Relaxed structures from a DFT study of C on Si's site next to interstitial C in SiC (P63mc)

They can include metastable forms and reference structures, such as a clean host or a free molecule. Learned potentials proposed many of the starting structures, and made any amorphous part.

A periodic cell (C202Si199), relaxed in HSE06:
401
Lattice="15.3638 0 0 -7.6819 13.3055 0 0 0 20.1123" pbc="T T T"
Si 0 -0.001 -0.001
Si 6.145 -0.001 -0.001
Si 9.218 0 0
Si 12.291 0 0
Si -3.073 5.32 0
Si 9.218 5.32 0
Si -1.536 7.982 0.003
Si 7.682 7.982 0.003
Si 10.755 7.98 0.006
Si -3.073 10.641 0.004
Si -0.001 10.643 0.003
Si 3.073 10.645 0.001
Si 6.146 10.643 0.003
Si 9.218 10.641 0.004
Si -4.609 13.304 -0.001
C 0.001 0.004 1.885
C 3.073 0.003 1.885
C 6.144 0.004 1.885
C 9.218 0.004 1.886
C 12.291 0.004 1.886
C -1.536 2.666 1.882
C 1.537 2.668 1.879
C 4.609 2.668 1.879
C 7.682 2.666 1.882
C 10.755 2.665 1.884
C -3.073 5.326 1.886
C -0.001 5.329 1.879
C 3.073 5.331 1.875
C 6.147 5.329 1.879
C 9.218 5.326 1.886
C -4.609 7.987 1.892
C -1.538 7.989 1.89
C 1.535 7.99 1.884
C 4.61 7.99 1.884
C 7.683 7.989 1.89
C -6.144 10.647 1.89
C -3.074 10.647 1.89
C -0.002 10.648 1.89
C 3.073 10.65 1.888
C 6.148 10.648 1.89
Si 0 1.78 2.508
Si 3.073 1.779 2.506
Si 6.145 1.78 2.508
Si 9.218 1.779 2.513
Si 12.291 1.779 2.513
Si -1.536 4.441 2.511
Si 1.537 4.446 2.502
Si 4.609 4.446 2.502
Si 7.681 4.441 2.511
Si 10.755 4.439 2.514
Si -3.073 7.1 2.518
Si 0 7.103 2.513
Si 3.073 7.106 2.509
Si 6.146 7.103 2.513
Si 9.218 7.1 2.518
Si -4.609 9.762 2.523
Si -1.54 9.764 2.523
Si 1.535 9.764 2.516
Si 4.61 9.764 2.516
Si 7.685 9.764 2.523
Si -6.145 12.421 2.515
Si -3.073 12.421 2.515
Si 0 12.424 2.515
Si 3.073 12.425 2.517
Si 6.146 12.424 2.515
C 0.001 1.785 4.398
C 3.073 1.785 4.396
C 6.144 1.785 4.398
C 9.217 1.783 4.405
C 12.292 1.783 4.405
C -1.535 4.445 4.403
C 7.681 4.445 4.403
C 10.755 4.443 4.406
C 1.537 4.458 4.388
C 4.608 4.458 4.388
C -3.073 7.104 4.41
C -0.002 7.111 4.404
C 3.073 7.116 4.4
C 6.147 7.111 4.404
C 9.219 7.104 4.41
C -4.609 9.765 4.418
C -1.544 9.771 4.42
C 1.534 9.772 4.409
C 4.611 9.772 4.409
C 7.69 9.771 4.42
C -6.145 12.425 4.406
C -3.074 12.425 4.406
C -0.001 12.429 4.406
C 3.073 12.431 4.41
C 6.146 12.429 4.406
Si 0.001 0.011 5.021
Si 3.073 0.006 5.019
Si 6.144 0.011 5.021
Si 9.216 0.011 5.03
Si 12.293 0.011 5.03
Si -1.535 2.671 5.023
Si 1.537 2.687 5.001
Si 4.608 2.687 5.001
Si 7.68 2.671 5.023
Si 10.755 2.669 5.026
Si -3.073 5.329 5.028
Si 0 5.338 5.02
Si 3.073 5.344 5.014
Si 6.145 5.338 5.02
Si 9.218 5.329 5.028
Si -4.609 7.99 5.035
Si -1.539 7.995 5.032
Si 1.535 7.999 5.026
Si 4.61 7.999 5.026
Si 7.684 7.995 5.032
Si -0.005 10.658 5.033
Si 3.073 10.658 5.03
Si 6.15 10.658 5.033
Si -6.135 10.658 5.051
Si -3.083 10.658 5.051
C 0.007 0.016 6.907
C 3.073 0.022 6.904
C 6.138 0.016 6.907
C 9.213 0.014 6.918
C 12.297 0.014 6.918
C -1.533 2.673 6.908
C 1.537 2.706 6.873
C 4.608 2.706 6.873
C 7.679 2.673 6.908
C 10.755 2.669 6.912
C -3.072 5.329 6.914
C -0.001 5.345 6.905
C 6.146 5.345 6.905
C 9.218 5.329 6.914
C 3.073 5.356 6.898
C -4.609 7.99 6.923
C -1.541 7.998 6.917
C 1.534 8.005 6.912
C 4.612 8.005 6.912
C 7.686 7.998 6.917
C -0.009 10.662 6.92
C 3.073 10.662 6.917
C 6.154 10.662 6.92
C -6.125 10.666 6.953
C -3.093 10.666 6.953
Si 1.543 0.939 7.478
Si 4.602 0.939 7.478
Si 7.668 0.9 7.542
Si 10.755 0.896 7.544
Si 13.841 0.9 7.542
Si -0.001 3.573 7.527
Si 3.073 3.587 7.517
Si 6.146 3.573 7.527
Si 9.217 3.554 7.541
Si 12.293 3.554 7.541
Si -1.538 6.222 7.541
Si 1.534 6.233 7.536
Si 4.611 6.233 7.536
Si 7.684 6.222 7.541
Si 10.755 6.213 7.546
Si -0.005 8.887 7.545
Si 3.073 8.888 7.542
Si 6.15 8.887 7.545
Si 1.531 11.545 7.545
Si 4.614 11.545 7.545
Si -3.077 8.879 7.557
Si 9.222 8.879 7.556
Si -1.55 11.546 7.555
Si 7.695 11.546 7.555
Si -4.609 11.584 7.632
C 1.658 1.003 9.349
C 4.487 1.003 9.349
C 7.62 0.889 9.434
C 10.755 0.887 9.435
C 13.889 0.889 9.434
C 9.213 3.54 9.433
C 12.296 3.54 9.433
C -0.005 3.578 9.418
C 3.073 3.615 9.41
C 6.15 3.578 9.418
C -1.538 6.21 9.433
C 1.531 6.236 9.428
C 4.614 6.236 9.428
C 7.683 6.21 9.433
C 10.755 6.196 9.437
C -3.072 8.846 9.447
C 9.217 8.846 9.446
C -0.008 8.885 9.437
C 3.073 8.887 9.434
C 6.154 8.885 9.437
C -1.567 11.539 9.446
C 1.527 11.541 9.436
C 4.618 11.541 9.436
C 7.712 11.539 9.446
C -4.609 11.499 9.62
C 3.073 0.625 9.747
Si 1.544 2.732 10.031
Si 4.601 2.732 10.031
Si 3.073 5.363 10.046
Si 0.109 0.012 10.051
Si 6.036 0.012 10.051
Si 9.192 0.008 10.053
Si 12.317 0.008 10.053
Si -1.52 2.664 10.05
Si 7.665 2.664 10.05
Si 10.755 2.659 10.054
Si -3.069 5.314 10.056
Si 0 5.337 10.051
Si 6.145 5.337 10.051
Si 9.215 5.314 10.056
Si -1.532 7.974 10.062
Si 1.533 8.002 10.055
Si 4.612 8.002 10.055
Si 7.678 7.974 10.062
Si 10.755 7.964 10.067
Si -3.052 10.594 10.106
Si 9.197 10.594 10.106
Si -0.012 10.659 10.061
Si 3.073 10.659 10.056
Si 6.157 10.659 10.061
C -4.609 12.74 10.5
C 1.546 2.638 11.913
C 4.6 2.638 11.913
C -1.527 2.651 11.937
C 7.672 2.651 11.937
C 10.755 2.653 11.94
C 0.01 5.308 11.938
C 3.073 5.321 11.933
C 6.135 5.308 11.938
C 9.214 5.307 11.942
C 12.295 5.307 11.942
C -1.526 7.959 11.948
C 1.537 7.982 11.942
C 4.608 7.982 11.942
C 7.672 7.959 11.948
C -0.002 10.637 11.947
C 3.073 10.645 11.941
C 6.148 10.637 11.947
C -7.65 13.29 11.94
C -1.568 13.29 11.94
C 1.528 13.303 11.938
C 4.617 13.303 11.938
C 10.755 7.958 11.952
C -3.051 10.586 11.981
C 9.196 10.586 11.981
C -4.609 13.098 11.97
Si 3.073 1.686 12.488
Si 0.011 1.759 12.561
Si 6.134 1.759 12.561
Si 9.213 1.77 12.567
Si 12.296 1.77 12.567
Si -1.529 4.423 12.568
Si 1.548 4.415 12.561
Si 4.598 4.415 12.561
Si 7.674 4.423 12.568
Si 10.755 4.425 12.57
Si -3.068 7.078 12.576
Si 0.01 7.079 12.572
Si 3.073 7.093 12.569
Si 6.136 7.079 12.572
Si 9.213 7.078 12.576
Si -4.609 9.722 12.594
Si -1.519 9.722 12.591
Si 7.664 9.722 12.591
Si 1.538 9.756 12.572
Si 4.607 9.756 12.572
Si -6.174 12.343 12.624
Si -3.045 12.343 12.624
Si -0.01 12.414 12.563
Si 3.073 12.419 12.565
Si 6.155 12.414 12.563
C 3.073 1.724 14.412
C 0.002 1.758 14.455
C 6.143 1.758 14.455
C 9.217 1.767 14.459
C 12.292 1.767 14.459
C -1.533 4.424 14.46
C 1.542 4.414 14.453
C 4.604 4.414 14.453
C 7.678 4.424 14.46
C 10.755 4.426 14.462
C -3.07 7.083 14.468
C 0.006 7.081 14.464
C 3.073 7.086 14.461
C 6.139 7.081 14.464
C 9.215 7.083 14.468
C -4.609 9.738 14.483
C -1.527 9.736 14.479
C 7.672 9.736 14.479
C 1.538 9.75 14.463
C 4.607 9.75 14.463
C -6.159 12.387 14.498
C -3.06 12.387 14.498
C -0.001 12.41 14.459
C 3.073 12.414 14.458
C 6.147 12.41 14.459
Si 1.546 2.634 15.061
Si 4.599 2.634 15.061
Si 7.678 2.65 15.079
Si 13.831 2.65 15.079
Si 10.755 2.652 15.081
Si 0.006 5.306 15.08
Si 3.073 5.308 15.076
Si 6.139 5.306 15.08
Si 9.216 5.309 15.084
Si 12.293 5.309 15.084
Si -1.531 7.964 15.092
Si 1.538 7.975 15.084
Si 4.607 7.975 15.084
Si 7.676 7.964 15.092
Si 10.755 7.965 15.093
Si -3.066 10.617 15.105
Si 0.003 10.635 15.088
Si 3.073 10.64 15.083
Si 6.142 10.635 15.088
Si 9.212 10.617 15.105
Si -4.609 13.276 15.087
Si -1.532 13.293 15.093
Si 1.535 13.299 15.08
Si 4.61 13.299 15.08
Si 7.678 13.293 15.093
C 1.542 2.647 16.954
C 4.603 2.647 16.954
C 7.68 2.653 16.966
C 10.755 2.654 16.968
C 13.829 2.653 16.966
C 0.003 5.312 16.966
C 3.073 5.314 16.963
C 6.142 5.312 16.966
C 9.217 5.313 16.97
C 12.292 5.313 16.97
C -1.535 7.972 16.976
C 1.537 7.978 16.969
C 4.608 7.978 16.969
C 7.68 7.972 16.976
C 10.755 7.971 16.978
C -3.071 10.629 16.985
C 0.001 10.639 16.974
C 3.073 10.641 16.97
C 6.144 10.639 16.974
C 9.216 10.629 16.985
C -4.609 13.292 16.972
C -1.534 13.298 16.976
C 1.536 13.3 16.968
C 4.609 13.3 16.968
C 7.679 13.298 16.976
Si 1.537 0.878 17.597
Si 4.608 0.878 17.597
Si 7.683 0.881 17.6
Si 10.755 0.881 17.597
Si 13.826 0.881 17.6
Si 0.005 3.538 17.59
Si 3.073 3.539 17.588
Si 6.141 3.538 17.59
Si 9.217 3.54 17.597
Si 12.292 3.54 17.597
Si -1.534 6.199 17.599
Si 1.537 6.203 17.594
Si 4.608 6.203 17.594
Si 7.68 6.199 17.599
Si 10.755 6.198 17.602
Si -3.072 8.857 17.608
Si 0.001 8.864 17.601
Si 3.073 8.867 17.598
Si 6.145 8.864 17.601
Si 9.217 8.857 17.608
Si -4.609 11.519 17.605
Si -1.535 11.524 17.605
Si 1.537 11.527 17.601
Si 4.609 11.527 17.601
Si 7.681 11.524 17.605
C 1.537 0.885 19.489
C 4.609 0.885 19.489
C 7.682 0.885 19.491
C 10.755 0.885 19.49
C 13.827 0.885 19.491
C 0.002 3.545 19.483
C 3.073 3.547 19.482
C 6.144 3.545 19.483
C 9.218 3.546 19.489
C 12.291 3.546 19.489
C -1.537 6.207 19.491
C 1.536 6.209 19.485
C 4.609 6.209 19.485
C 7.682 6.207 19.491
C 10.755 6.206 19.494
C -3.073 8.865 19.498
C -0.001 8.869 19.492
C 3.073 8.871 19.49
C 6.146 8.869 19.492
C 9.219 8.865 19.498
C -4.609 11.528 19.496
C -1.537 11.529 19.495
C 1.536 11.531 19.493
C 4.609 11.531 19.493
C 7.682 11.529 19.495
Si -1.536 2.661 20.108
Si 1.537 2.661 20.106
Si 4.608 2.661 20.106
Si 7.681 2.661 20.108
Si 10.755 2.66 20.11
Si 0 5.321 20.106
Si 3.073 5.323 20.103
Si 6.145 5.321 20.106
Si 1.536 7.984 20.11
Si 4.609 7.984 20.11

A periodic cell (C202Si199, charge +2), relaxed in DD-r2SCAN (15.1% exact exchange):
401
Lattice="15.3472 0 0 -7.6736 13.291 0 0 0 20.0951" pbc="T T T"
Si 12.276 0.001 0.002
Si 15.344 0.002 0.001
Si 1.532 2.66 0.001
Si 10.741 2.659 0
Si 13.809 2.66 0.004
Si -3.071 5.318 0
Si -0.001 5.318 0.002
Si 3.069 5.317 0.003
Si 6.138 5.317 0.001
Si 9.207 5.317 -0.002
Si 1.535 7.974 -0.001
Si 4.604 7.975 0.002
Si 7.673 7.975 0.001
Si 3.07 10.633 -0.001
Si 6.138 10.634 0.003
C 0.003 0 1.887
C 12.283 -0.001 1.888
C -1.532 2.657 1.889
C 1.536 2.656 1.887
C 4.607 2.655 1.883
C 7.677 2.656 1.881
C 10.746 2.657 1.884
C -3.067 5.315 1.884
C 0.004 5.313 1.888
C 3.072 5.312 1.89
C 6.142 5.314 1.886
C 9.211 5.315 1.883
C -4.6 7.973 1.881
C -1.53 7.971 1.879
C 1.54 7.97 1.883
C 4.609 7.972 1.888
C 7.677 7.974 1.886
C -6.135 10.632 1.883
C -3.064 10.629 1.877
C 0.008 10.629 1.875
C 3.076 10.63 1.883
C 6.144 10.633 1.89
C -4.602 13.29 1.882
C -1.529 13.288 1.877
C 1.541 13.289 1.879
Si 0.002 1.771 2.515
Si 3.072 1.772 2.505
Si 6.144 1.769 2.502
Si 9.212 1.769 2.507
Si 12.28 1.771 2.513
Si -1.532 4.429 2.513
Si 1.538 4.425 2.517
Si 4.609 4.427 2.512
Si 7.678 4.428 2.509
Si 10.746 4.429 2.51
Si -3.065 7.086 2.507
Si 0.006 7.085 2.508
Si 3.075 7.084 2.513
Si 6.144 7.086 2.513
Si 9.212 7.086 2.509
Si -4.599 9.744 2.502
Si -1.525 9.741 2.497
Si 1.544 9.742 2.505
Si 4.611 9.744 2.513
Si 7.679 9.745 2.512
Si -6.138 12.403 2.505
Si -3.063 12.401 2.496
Si 0.01 12.399 2.497
Si 3.076 12.402 2.508
Si 6.145 12.405 2.517
C 0.006 1.769 4.413
C 3.074 1.769 4.401
C 6.147 1.764 4.397
C 9.215 1.767 4.399
C 12.284 1.769 4.406
C -1.529 4.427 4.406
C 1.542 4.418 4.416
C 4.612 4.421 4.409
C 7.68 4.425 4.402
C 10.748 4.427 4.402
C -3.061 7.085 4.399
C 0.012 7.08 4.401
C 3.081 7.078 4.406
C 6.149 7.083 4.408
C 9.216 7.085 4.402
C -4.593 9.744 4.397
C -1.515 9.737 4.387
C 1.552 9.737 4.396
C 4.619 9.742 4.406
C 7.686 9.744 4.409
C -6.134 12.402 4.401
C -3.058 12.399 4.39
C 0.018 12.393 4.387
C 3.083 12.399 4.401
C 6.153 12.405 4.416
Si 0.014 0.003 5.033
Si 1.539 2.645 5.033
Si 4.613 2.649 5.012
Si -1.532 2.657 5.025
Si 7.683 2.654 5.014
Si 10.748 2.656 5.019
Si -3.065 5.313 5.019
Si 0.006 5.309 5.023
Si 3.078 5.307 5.026
Si 6.149 5.309 5.024
Si 9.215 5.313 5.019
Si -4.596 7.969 5.014
Si -1.522 7.965 5.011
Si 1.548 7.965 5.018
Si 4.615 7.968 5.023
Si 7.685 7.97 5.024
Si -6.126 10.63 5.012
Si -3.046 10.62 4.987
Si 0.021 10.621 5.004
Si 3.084 10.626 5.018
Si 6.151 10.631 5.026
Si -4.598 13.288 4.987
Si -1.512 13.277 4.987
Si 1.549 13.284 5.011
Si 4.613 13.289 5.023
C 0.027 0.007 6.945
C 1.542 2.632 6.945
C 4.612 2.634 6.921
C -1.531 2.656 6.915
C 7.68 2.651 6.903
C 10.747 2.656 6.907
C -3.065 5.314 6.907
C 0.009 5.305 6.911
C 3.08 5.298 6.915
C 6.146 5.304 6.914
C 9.213 5.314 6.906
C -4.594 7.973 6.903
C -1.517 7.964 6.899
C 1.552 7.961 6.905
C 4.619 7.966 6.911
C 7.688 7.974 6.914
C -6.114 10.638 6.921
C -3.028 10.613 6.874
C 0.032 10.614 6.891
C 3.09 10.625 6.905
C 6.16 10.633 6.915
C -4.582 13.278 6.881
C -1.496 13.265 6.874
C 1.553 13.281 6.899
C 4.618 13.289 6.911
Si 4.647 0.842 7.436
Si -4.544 11.504 7.437
Si 7.7 0.879 7.513
Si 10.754 0.885 7.531
Si 13.817 0.89 7.541
Si -0.001 3.539 7.541
Si 3.071 3.531 7.543
Si 6.148 3.53 7.534
Si 9.213 3.543 7.532
Si 12.276 3.545 7.535
Si -1.528 6.194 7.531
Si 1.544 6.191 7.536
Si 4.613 6.194 7.537
Si 7.681 6.198 7.536
Si 10.747 6.2 7.532
Si -3.051 8.841 7.514
Si 0.021 8.844 7.526
Si 3.084 8.852 7.534
Si 6.151 8.858 7.537
Si 9.225 8.861 7.534
Si -1.49 11.493 7.501
Si 1.559 11.509 7.526
Si 4.618 11.516 7.536
Si 7.686 11.524 7.543
Si 1.576 0.862 7.573
C 4.596 0.696 9.368
C 7.686 0.88 9.407
C 10.741 0.89 9.423
C 13.795 0.903 9.435
C 3.049 3.515 9.438
C 6.107 3.493 9.428
C 9.195 3.545 9.424
C -0.023 3.551 9.435
C 12.262 3.553 9.427
C -1.539 6.203 9.423
C 1.538 6.19 9.428
C 4.605 6.191 9.428
C 7.671 6.204 9.427
C 10.736 6.213 9.424
C 0.018 8.843 9.419
C -3.058 8.853 9.407
C 3.081 8.854 9.426
C 6.149 8.866 9.428
C 9.237 8.914 9.428
C -1.474 11.484 9.4
C 1.559 11.513 9.419
C 4.617 11.522 9.428
C -4.444 11.621 9.368
C 7.688 11.551 9.438
C 1.535 0.886 9.617
C -4.106 13.004 9.665
Si 7.669 2.65 10.047
Si 10.731 2.663 10.049
Si 6.13 5.301 10.048
Si 9.204 5.319 10.048
Si 12.268 5.325 10.049
Si -4.599 7.983 10.047
Si -1.521 7.967 10.044
Si 1.549 7.964 10.048
Si 4.611 7.97 10.049
Si 7.683 7.99 10.048
Si -2.97 10.591 10.027
Si 0.048 10.605 10.04
Si 3.085 10.626 10.048
Si -1.449 13.226 10.027
Si 1.548 13.283 10.043
Si 12.26 0 10.054
Si 15.255 0 10.114
Si 4.56 2.608 10.054
Si 1.489 2.738 10.114
Si 13.784 2.675 10.061
Si -0.009 5.331 10.054
Si 3.071 5.314 10.055
Si 6.141 10.633 10.055
Si -6.117 10.696 10.054
C 2.565 0.291 10.454
C 6.117 0.006 11.895
C 9.191 0.002 11.925
C 12.25 0.007 11.936
C 2.899 0.098 11.861
C 4.572 2.636 11.931
C 7.658 2.656 11.927
C 10.726 2.664 11.931
C 13.785 2.674 11.94
C -0.019 5.337 11.936
C 3.06 5.318 11.936
C 6.131 5.311 11.928
C 9.199 5.322 11.93
C 12.264 5.329 11.931
C -4.61 7.989 11.927
C -1.545 7.989 11.925
C 1.533 7.976 11.931
C 4.603 7.975 11.931
C 7.674 7.984 11.928
C -3.085 10.649 11.895
C -0.001 10.633 11.922
C 3.067 10.634 11.931
C 6.133 10.641 11.936
C -6.136 10.672 11.931
C 15.282 0.017 11.97
C 1.488 2.707 11.97
Si -3.102 12.424 12.497
Si -0.047 1.799 12.594
Si 6.127 1.775 12.557
Si 9.195 1.774 12.562
Si 12.253 1.78 12.57
Si 3.01 1.864 12.609
Si -1.554 4.448 12.57
Si 4.595 4.437 12.562
Si 7.667 4.432 12.561
Si 10.731 4.437 12.564
Si 1.509 4.476 12.588
Si -3.078 7.099 12.562
Si -0.01 7.106 12.565
Si 3.067 7.095 12.565
Si 6.135 7.091 12.56
Si 9.204 7.093 12.561
Si 1.535 9.747 12.563
Si 4.598 9.745 12.565
Si -4.612 9.755 12.557
Si -1.536 9.756 12.556
Si 7.664 9.752 12.562
Si -6.248 12.411 12.609
Si -0.009 12.402 12.556
Si 3.05 12.405 12.565
Si 6.087 12.405 12.588
C 6.125 1.777 14.44
C 9.196 1.775 14.448
C 4.594 4.432 14.448
C 7.666 4.433 14.447
C -3.078 7.097 14.448
C 6.134 7.091 14.447
C 9.202 7.094 14.447
C -4.615 9.757 14.44
C -1.549 9.761 14.439
C 1.526 9.752 14.449
C 7.667 9.754 14.448
C -3.11 12.428 14.395
C -0.019 12.41 14.439
C -0.02 1.784 14.468
C 3.047 1.787 14.464
C 12.263 1.777 14.456
C -1.546 4.44 14.456
C 1.521 4.448 14.466
C 10.734 4.436 14.45
C -0.01 7.101 14.451
C 3.064 7.094 14.452
C 4.597 9.749 14.452
C -6.163 12.417 14.464
C 3.054 12.408 14.451
C 6.117 12.409 14.466
Si 3.049 0.012 15.076
Si 6.119 0.007 15.054
Si 9.194 0.005 15.071
Si 12.257 0.006 15.084
Si 15.318 0.012 15.092
Si 1.509 2.677 15.092
Si 4.599 2.668 15.079
Si 7.665 2.663 15.071
Si 10.73 2.664 15.076
Si 13.791 2.671 15.086
Si -0.016 5.331 15.084
Si 3.062 5.326 15.081
Si 6.134 5.32 15.073
Si 9.201 5.321 15.073
Si 12.266 5.325 15.076
Si -1.546 7.985 15.071
Si 1.528 7.98 15.075
Si 4.599 7.977 15.076
Si 7.668 7.977 15.073
Si 10.735 7.98 15.071
Si -3.085 10.646 15.054
Si -0.009 10.638 15.069
Si 3.061 10.636 15.075
Si 6.127 10.634 15.081
Si 9.197 10.633 15.079
C 6.124 0.001 16.938
C -3.078 10.645 16.938
C -0.006 10.637 16.949
C 3.06 0.006 16.951
C 9.199 0.002 16.951
C 12.267 0.004 16.961
C 15.336 0.005 16.965
C 1.525 2.665 16.965
C 4.596 2.662 16.955
C 7.664 2.661 16.951
C 10.734 2.662 16.956
C 13.802 2.665 16.963
C -0.009 5.324 16.961
C 3.065 5.32 16.959
C 6.133 5.319 16.954
C 9.201 5.321 16.954
C 12.27 5.322 16.956
C -1.541 7.982 16.951
C 1.53 7.978 16.955
C 4.6 7.977 16.957
C 7.668 7.979 16.954
C 10.736 7.981 16.951
C 3.065 10.635 16.955
C 6.133 10.635 16.959
C 9.201 10.638 16.955
Si 1.525 0.892 17.589
Si 4.597 0.889 17.582
Si 7.664 0.888 17.576
Si 10.733 0.89 17.587
Si 13.8 0.892 17.593
Si 6.134 3.548 17.585
Si 9.201 3.548 17.584
Si -0.011 3.552 17.593
Si 3.063 3.55 17.59
Si 12.267 3.55 17.589
Si -1.543 6.209 17.587
Si 1.529 6.207 17.588
Si 4.6 6.206 17.588
Si 7.668 6.206 17.585
Si 10.736 6.207 17.584
Si -3.075 8.868 17.576
Si -0.004 8.864 17.582
Si 3.066 8.863 17.586
Si 6.134 8.862 17.588
Si 9.202 8.863 17.585
Si -4.61 11.523 17.582
Si -1.541 11.522 17.575
Si 1.53 11.521 17.582
Si 4.598 11.521 17.588
Si 7.666 11.521 17.59
C 1.532 0.887 19.476
C 4.602 0.886 19.47
C 7.67 0.886 19.466
C 10.741 0.887 19.474
C 13.809 0.888 19.479
C -0.004 3.546 19.479
C 3.067 3.545 19.477
C 6.137 3.545 19.473
C 9.205 3.545 19.473
C 12.274 3.546 19.477
C -1.537 6.204 19.474
C 1.534 6.202 19.477
C 4.603 6.203 19.477
C 7.671 6.204 19.474
C 10.741 6.205 19.473
C -3.071 8.864 19.466
C 0 8.86 19.47
C 3.07 8.861 19.475
C 6.138 8.862 19.477
C 9.206 8.862 19.473
C -4.606 11.521 19.47
C -1.536 11.52 19.465
C 1.535 11.519 19.47
C 4.604 11.52 19.477
C 7.672 11.521 19.477
Si 3.068 0.001 20.091
Si 6.139 -0.001 20.087
Si 9.208 0 20.089
Si 4.603 2.659 20.092
Si 7.672 2.658 20.091
Si -4.605 7.976 20.091
Si -1.535 7.975 20.089
Si -6.14 10.633 20.092
Si -3.069 10.633 20.087
Si 0.001 10.632 20.086
